compound  system  functional  remark  result
amorphous MoO<sub>3</sub> slab with a surface OH density of 4.1 per nm², modeling the native oxide on molybdenum  tetrakis(dimethylamido)hafnium adsorbed, 1.46 nm² cell, gas at 10 Pa  transition-state theory on r²SCAN+rVV10  not checked against measurements; an electron probably moves on adsorption; one patch of a glass that a learned potential made  log10 of the fractional coverage of physisorbed or chemisorbed intact molecules in equilibrium with the gas at 250 °C, not counting reactions 0.0
model native oxide of W: a-WO<sub>3</sub>, 4.1 OH nm⁻²  bis(ethylcyclopentadienyl)ruthenium adsorbed on a full inhibitor layer of butylphosphonic acid (bound by BuPO3H2 + OH* → PC4H10O3* + H2O; 1.4 per nm²), 1.46 nm² cell, gas at 10 Pa  transition-state theory on r²SCAN+rVV10  not checked against measurements; its electronic state is in doubt; one patch of a glass that a learned potential made; with estimated vibrations  log10 of the fractional coverage of physisorbed or chemisorbed intact molecules in equilibrium with the gas at 250 °C, not counting reactions -5.0
amorphous HfO2 with 6.7 OH per nm²  (cyclopentadienyl)tris(dimethylamido)hafnium adsorbed on a full inhibitor layer of iodoethane (bound by EtI → C2H5* + I*; 1.7 per nm²), less one molecule per cell,, 1.19 nm² cell, gas at 10 Pa  transition-state theory on HSE06-D3(BJ)//r²SCAN+rVV10  not checked against measurements; one patch of a glass that a learned potential made; with estimated vibrations  log10 of the fractional coverage of physisorbed or chemisorbed intact molecules in equilibrium with the gas at 250 °C, not counting reactions -0.6
bare W(110)  MoCl5 adsorbed on a full inhibitor layer of butanethiol (bound by BuSH → C4H9* + S* + ½ H2; 2.7 per nm²), less one molecule per cell,, 1.48 nm² cell, gas at 10 Pa  transition-state theory on r²SCAN+rVV10  not checked against measurements; with estimated vibrations  log10 of the fractional coverage of physisorbed or chemisorbed intact molecules in equilibrium with the gas at 400 °C, not counting reactions 0.0
amorphous SiO<sub>2</sub> with 4.1 OH/nm²  H2O adsorbed on a full inhibitor layer of (dimethylamino)trimethylsilane (bound by SiMe3(NMe2) + H* → SiC3H9* + C2H7N; 2.8 per nm²), 1.45 nm² cell, gas at 10 Pa  transition-state theory on HSE06-D3(BJ)//r²SCAN+rVV10  r2SCAN+rVV10 missed its lab check on layers' densities and losses; one patch of a glass that a learned potential made; the slab has a lower form  log10 of the fractional coverage of physisorbed or chemisorbed intact molecules in equilibrium with the gas at 250 °C, not counting reactions -6.8
clean TiN(100)  MoO2Cl2 adsorbed on a full inhibitor layer of CF3COOH (bound by CF3COOH → C2O2F3* + ½ H2; 5.6 per nm²), less one molecule per cell,, 1.78 nm² cell, gas at 10 Pa  transition-state theory on optB88-vdW//r²SCAN+rVV10  not checked against measurements; with estimated vibrations  log10 of the fractional coverage of physisorbed or chemisorbed intact molecules in equilibrium with the gas at 400 °C, not counting reactions -2.6
amorphous Si<sub>3</sub>N<sub>4</sub> surface with 4.3 NH<sub>2</sub> nm⁻² and 4.3 NH nm⁻²  tetrakis(dimethylamido)hafnium adsorbed on a full inhibitor layer of hexafluoroacetylacetone (enol) (bound by Hhfac + NH2* → C5HO2F6* + NH3; 1.7 per nm²), less one molecule per cell,, 1.16 nm² cell, gas at 10 Pa  transition-state theory on r²SCAN+rVV10  not checked against measurements; one patch of a glass that a learned potential made; the slab has a lower form; with estimated vibrations  log10 of the fractional coverage of physisorbed or chemisorbed intact molecules in equilibrium with the gas at 250 °C, not counting reactions -6.1
bare Mo(110)  MoO2Br2 adsorbed on a full inhibitor layer of (dimethylamino)trimethylsilane (bound by SiMe3(NMe2) → SiC5H14N* + ½ H2; 2.0 per nm²), 1.54 nm² cell, gas at 10 Pa  transition-state theory on optB88-vdW//r²SCAN+rVV10  not checked against measurements; the inhibitors move aside, over an unknown barrier; with estimated vibrations  log10 of the fractional coverage of physisorbed or chemisorbed intact molecules in equilibrium with the gas at 400 °C, not counting reactions 0.0
amorphous TiO<sub>2</sub> with 4.1 OH/nm²  H2O adsorbed on a full inhibitor layer of butylphosphonic acid (bound by BuPO3H2 + OH* → PC4H10O3* + H2O; 3.4 per nm²), 1.46 nm² cell, gas at 10 Pa  transition-state theory on r²SCAN+rVV10  this method missed its lab check on layers' densities and losses; one patch of a glass that a learned potential made  log10 of the fractional coverage of physisorbed or chemisorbed intact molecules in equilibrium with the gas at 250 °C, not counting reactions -5.5
Cu2O(100) with 5.6 bridging OH per nm² (a model of copper's native oxide)  HfCl4 adsorbed on a full inhibitor layer of acetylacetone (enol) (bound by Hacac + OH* → C5H7O2* + H2O; 2.8 per nm²), 1.43 nm² cell, gas at 10 Pa  transition-state theory on HSE06-D3(BJ)//r²SCAN+rVV10  not checked against measurements; with estimated vibrations  log10 of the fractional coverage of physisorbed or chemisorbed intact molecules in equilibrium with the gas at 250 °C, not counting reactions -9.2
AlN(0001) surface terminated by NH<sub>2</sub> on three quarters of the top Al and by NH<sub>3</sub> on the remaining quarter  dicarbonyl(cyclopentadienyl)(ethyl)ruthenium adsorbed, 1.00 nm² cell, gas at 10 Pa  transition-state theory on ωB97M-V//r²SCAN+rVV10  not checked against measurements; the polar slab has an unscreened field  log10 of the fractional coverage of physisorbed or chemisorbed intact molecules in equilibrium with the gas at 250 °C, not counting reactions -7.8
OH-terminated disordered RuO<sub>2</sub> layer on Ru(0001) at 3.8 OH/nm², modelling native ruthenium oxide  HfCl4 adsorbed on a full inhibitor layer of acetylacetone (enol) (bound by Hacac + OH* → C5H7O2* + H2O; 2.5 per nm²), 1.57 nm² cell, gas at 10 Pa  transition-state theory on r²SCAN+rVV10  not checked against measurements; one patch of a glass that a learned potential made; with estimated vibrations  log10 of the fractional coverage of physisorbed or chemisorbed intact molecules in equilibrium with the gas at 250 °C, not counting reactions 0.0
amorphous Ta2O5 with 4.7 OH per nm²  bis(ethylcyclopentadienyl)ruthenium adsorbed on a full inhibitor layer of trimethoxy(propyl)silane (bound by Si(nPr)(OMe)3 + H* → SiC5H13O2* + CH4O; 1.6 per nm²), 1.27 nm² cell, gas at 10 Pa  transition-state theory on rev-vdW-DF2//r²SCAN+rVV10  not checked against measurements; one patch of a glass that a learned potential made; the slab has a lower form; with estimated vibrations  log10 of the fractional coverage of physisorbed or chemisorbed intact molecules in equilibrium with the gas at 250 °C, not counting reactions -7.1
clean Ru(0001) surface  H2 adsorbed on a full inhibitor layer of bis(dimethylamino)dimethylsilane (bound by SiMe2(NMe2)2 → SiC6H17N2* + ½ H2; 1.9 per nm²), 1.57 nm² cell, gas at 10 Pa  transition-state theory on optB88-vdW//r²SCAN+rVV10  r2SCAN+rVV10 missed its lab check on layers' densities and losses; the reference surface relaxed to a lower form  log10 of the fractional coverage of physisorbed or chemisorbed intact molecules in equilibrium with the gas at 250 °C, not counting reactions -8.6
amorphous Al<sub>2</sub>O<sub>3</sub> with 7.2 OH/nm²  HfCl4 adsorbed on a full inhibitor layer of acetylacetone (enol) (bound by Hacac + OH* → C5H7O2* + H2O; 3.6 per nm²), 1.11 nm² cell, gas at 10 Pa  transition-state theory on HSE06-D3(BJ)//r²SCAN+rVV10  not checked against measurements; one patch of a glass that a learned potential made; the slab has a lower form; with estimated vibrations  log10 of the fractional coverage of physisorbed or chemisorbed intact molecules in equilibrium with the gas at 250 °C, not counting reactions 0.0
Si0.5Ge0.5(100)-(2×1), with one H on each dimer atom  GeH4 adsorbed, 1.22 nm² cell, gas at 10 Pa  transition-state theory on optB88-vdW//r²SCAN+rVV10  not checked against measurements; one random arrangement of the alloy  log10 of the fractional coverage of physisorbed or chemisorbed intact molecules in equilibrium with the gas at 250 °C, not counting reactions -8.0